Computed values

ZrSeTe (I2_12_12_1, No. 24) (+0.5% strain applied along the [010] axis) was studied in HSE06 hybrid DFT, where its energy at which optical absorption first reaches 10 per micrometre equals 2.341 eV, its optical reflectivity at a wavelength of 589 nm equals 26.09 %, its real part of the complex refractive index at 589 nm equals 3.085, its absorption index k at 589 nm equals 0.101, its real part of the complex refractive index at 193 nm equals 1.434 and its absorption index k at 193 nm equals 1.294.

Within GLLB-SC, SiSSe (P21/c) (+2% uniaxial strain along [001], other dimensions held) is found to have a conduction-band effective mass of 0.82 m_0.